Calculations on CuI–10% CuBr solid solution with 10^15 cm⁻³ S doping, grown at 200 °C (anion share 0.68) with HSE (33% exact exchange) defect energies in mass action yield a log10 of the hole concentration in cm⁻³ of 19.27, a log₁₀ of the solute saturation concentration in cm⁻³ of 17.58 and a dopant chemical potential relative to saturation of -0.242 eV.
Calculations on diamond (C) doped with boron to 10^20.27 cm⁻³ at a growth temperature of 1600 °C with VASP (PBEsol with hybrid band edges) yield a log10 of the hole concentration in cm⁻³ of 18.83, a base-10 logarithm of the compensating charge per cubic centimeter of 12.23, a log₁₀ of the solute saturation concentration in cm⁻³ of 19.58 and a dopant chemical potential relative to saturation of 0.476 eV.
Calculations on BAs:Be (N_Be = 10^18 cm⁻³, T_growth = 900 °C, anion share = 1) with VASP (PBEsol with hybrid band edges) yield a log10 of the hole concentration in cm⁻³ of 17.85 and a dopant chemical potential relative to saturation of -0.574 eV.
Calculations on CuGaO2 containing 10^20.48 Mg atoms/cm³, grown at 800 °C, anion richness 0.25 (0 = anion-poor, 1 = anion-rich) and copper share 0.5 with our DFT code (r2SCAN) yield a log10 of the hole concentration in cm⁻³ of 19.00 and a base-10 logarithm of the compensating charge per cubic centimeter of 12.84.
Calculations on ZnTe:Ag,S ([Ag] = 10^19.1 cm⁻³, [S] = 10^20.7 cm⁻³) grown at 1000 °C with anion share 1 with VASP (PBEsol) yield a log10 of the hole concentration in cm⁻³ of 19.58, an acceptor energy level of 0.0579 eV, a base-10 logarithm of the compensating charge per cubic centimeter of 15.32 and a dopant chemical potential relative to saturation of -0.0171 eV.
With HSE (33% exact exchange) defect energies with PBEsol corrections in mass action, we obtain for AlSb, doped with 10^19.5 cm⁻³ Be, grown at 900 °C with anion share 1 a log10 of the hole concentration in cm⁻³ of 19.44.
With our DFT code (r2SCAN), we obtain for WS2, doped with 10^20.5 cm⁻³ Nb, grown at 1100 °C with anion share 0.85 a log10 of the hole concentration in cm⁻³ of 20.50 and a dopant chemical potential relative to saturation of -0.283 eV.
Calculations on SnS, doped with 10^20.2 cm⁻³ Li, grown at 400 °C with anion share 1 and 10^−2.5 bar of hydrogen, annealed at 275 °C with VASP (PBEsol with hybrid band edges) (remark: hydrogen from H2 or its compound with the anion, whichever gives it the lower chemical potential) yield a log10 of the hole concentration in cm⁻³ of 20.19, an acceptor energy level of 0.00139 eV, a log₁₀ of the solute saturation concentration in cm⁻³ of 19.73 and a dopant chemical potential relative to saturation of 0.159 eV.
With VASP (PBEsol with hybrid band edges), we obtain for Ge, doped with 10^19.95 cm⁻³ Ga, grown at 900 °C a log10 of the hole concentration in cm⁻³ of 19.95, an acceptor energy level of 0.00817 eV, a base-10 logarithm of the compensating charge per cubic centimeter of 13.03 and a dopant chemical potential relative to saturation of -0.491 eV.
Calculations on 4H-SiC, doped with 10^16.5 cm⁻³ Ga, grown at 2200 °C with anion share 1 with our DFT code (r2SCAN) yield a log10 of the hole concentration in cm⁻³ of 16.25, an acceptor energy level of 0.183 eV and a dopant chemical potential relative to saturation of -2.15 eV.
Calculations on GaAs doped to 10^17 cm⁻³ with zinc, grown at 475 °C in 10^−1 bar of hydrogen with the anion chemical potential a fraction 0.33 of the way from the anion-poor to the anion-rich limit, and subsequently annealed at 475 °C with HSE (33% exact exchange) defect energies in mass action yield a log10 of the hole concentration in cm⁻³ of 16.98 and a dopant chemical potential relative to saturation of -0.573 eV.
Calculations on niobium-doped MoS2 with a dopant concentration of 10^19 cm⁻³, grown at 1100 °C with anion share 0.85 and a hydrogen partial pressure of 10^0 bar with our DFT code (r2SCAN) (remark: hydrogen from H2 or its compound with the anion, whichever gives it the lower chemical potential) yield a log10 of the hole concentration in cm⁻³ of 18.46, an acceptor energy level of 0.0980 eV, a log₁₀ of the solute saturation concentration in cm⁻³ of 20.89 and a dopant chemical potential relative to saturation of -1.11 eV.